Simulation summary

According to DFT (PBE), ordered Pd2Ge0.5Si0.5 in P-6, no. 174 ((0001) biaxial strain, ε = -1.5%) has a mean density of states in a window of roughly ±0.4 eV centred on EF of 0.230 states/eV per atom, an E_strain of 3.281 meV per atom and a mean in-plane stress (negative in compression) of -2.162 GPa.
According to r2SCAN+SOC, Pb3Ge13 in P3m1, no. 156 has a mean density of states in a window of roughly ±0.4 eV centred on EF of 0.144 states/eV per atom.
According to DFT (PBE), Zr3CN2 in C2/m (+3% uniaxial strain along [100]) has a mean density of states in a window of roughly ±0.4 eV centred on EF of 0.301 states/eV per atom, an E_strain of 12.59 meV per atom and a σ_uniaxial (tensile > 0) of 10.78 GPa.
At the DFT (r2SCAN) level, ordered Zr0.5Ti0.5Si2 in C2/m, no. 12 ((010) biaxial strain, ε = -1%) shows a mean density of states in a window of roughly ±0.4 eV centred on EF of 0.279 states/eV per atom, an E_strain of 2.578 meV per atom and a mean in-plane stress (negative in compression) of -2.560 GPa.